First-principles data

Compound	Symmetry	System	Functional	WF [eV]
WMoN(110)	I4_1md	7.5 Å thick film	r²SCAN	4.25